First-principles data

compound, case, method, remark, energy relative to the polar orthorhombic Pca2_1 phase [meV per formula unit]
monoclinic (P21/c) Hf0.5Zr0.5O2 with Eu on 12.5% of the cation sites and compensating vacancies on 3.12% of the O sites, "stress-free, one quasi-random Hf14Zr14Eu4O62 cell", DFT (r2SCAN), not checked against measurements, -25.3
"Al,W co-doped antipolar orthorhombic Pbca Hf₀.₅Zr₀.₅O₂ with 12.5% Al and 6.25% W on the cation sites", "stress-free, Hf₁₃Zr₁₃Al₄W₂O₆₄ SQS supercell, one configuration", HSE06 on r2SCAN+rVV10 geometries, not checked against measurements, 42.6
monoclinic (P21/c) Hf0.75Zr0.25O2 with Ti on 6.25% of the cation sites, "stress-free, one quasi-random Hf23Zr7Ti2O64 cell", r2SCAN+rVV10, not checked against measurements, -45.9
"terbium-doped ZrO₂, antipolar orthorhombic phase (Pbca), 18.8% of cation sites doped, 4.69% of oxygen sites vacant as compensation", "stress-free, Zr₂₆Tb₆O₆₁ SQS supercell, one configuration", DFT (r2SCAN), not checked against measurements; the polar phase is strongly distorted; a more distorted form of the stress-free polar phase is lower; the antipolar phase is strongly distorted; a more distorted form of the stress-free antipolar phase is lower, -11.2
tetragonal (P42/nmc) HfO2 with Sr on 6.25% of the cation sites and Ta on 12.5% of the cation sites, "stress-free, one quasi-random Hf26Ta4Sr2O64 cell", DFT (r2SCAN), "the same calculation in r2SCAN+rVV10 missed its lab check; the tetragonal cell is distorted, and is tetragonal only on average", 16.9
"Y-substituted HfO₂ in the monoclinic P21/c structure (12.5% of cation sites, filled layer by layer in adjacent planes normal to the polar phase's c axis) with charge-balancing vacancies on 3.12% of the O sublattice", "Hf₂₈Y₄O₆₂ periodic cell, no epitaxial constraint, relaxed lattice", DFT (LDA), not checked against measurements; a more distorted form of the stress-free polar phase is lower, -23.4
monoclinic P21/c HfO₂ co-doped with Ba (3.12%) and Nb (6.25%) on the cation sublattice, "stress-free, Hf₂₉Nb₂BaO₆₄ SQS supercell, one configuration", DFT (r2SCAN), not checked against measurements, -50.9
monoclinic (P21/c) HfO2 with Ba on 6.25% of the cation sites and Nb on 12.5% of the cation sites, "stress-free, one quasi-random Hf26Nb4Ba2O64 cell", r2SCAN+rVV10, not checked against measurements, -50.7
t-phase ZrO₂ (P42/nmc) doped with 12.5% V (cation-site basis) and 6.25% N (anion-site basis), "stress-free, Zr₂₈V₄O₆₀N₄ SQS supercell, one configuration", DFT-PBEsol, "the same calculation in r2SCAN+rVV10 missed its lab check; the polar phase is strongly distorted; a more distorted form of the stress-free polar phase is lower; the tetragonal cell is distorted, and is tetragonal only on average", -14.5
non-polar orthorhombic (Pbcn) Hf0.75Zr0.25O2 with Si on 3.12% of the cation sites, "stress-free, one quasi-random Hf23Zr8SiO64 cell", HSE06 on r2SCAN+rVV10 geometries, not checked against measurements, -4.7
"Hf₀.₇₅Zr₀.₂₅O₂ (Pbcn, SG 60) with titanium at 3.12% of cation sites", "stress-free, Hf₂₃Zr₈TiO₆₄ SQS supercell, one configuration", DFT-PBEsol, not checked against measurements, 64.6
"Al,V co-doped antipolar orthorhombic Pbca HfO₂ with 6.25% Al and 6.25% V on the cation sites", "stress-free, Hf₂₈Al₂V₂O₆₄ SQS supercell, one configuration", r2SCAN+rVV10, not checked against measurements, 10.8
monoclinic (P21/c) Hf0.5Zr0.5O2 with La on 6.25% of the cation sites and H on 3.12% of the anion sites, "stress-free, one quasi-random Hf15Zr15La2O62H2 cell", DFT-PBEsol, not checked against measurements, -27.7
"monoclinic (P21/c) ZrO2 with Sr on 3.12% of the cation sites, compensating vacancies on 1.56% of the O sites and uncompensated vacancies on 3.12% of the O sites", "stress-free, one quasi-random Zr31SrO61 cell", r2SCAN+rVV10, not checked against measurements, -14.9
"Y,W:HfO₂, orthorhombic Pbcn, 6.25% Y + 3.12% W on cation sites", "stress-free, Hf₂₉Y₂WO₆₄ SQS supercell, one configuration", DFT-PBEsol, not checked against measurements, 59.0
"tetragonal (P42/nmc) HfO₂ doped with La on 6.25% of the cation sites, with compensating vacancies on 1.56% and uncompensated vacancies on 3.12% of the O sites", "stress-free, Hf₃₀La₂O₆₁ SQS supercell, one configuration", HSE06 on r2SCAN+rVV10 geometries, "the same calculation in r2SCAN+rVV10 missed its lab check; the tetragonal cell is distorted, and is tetragonal only on average", 19.2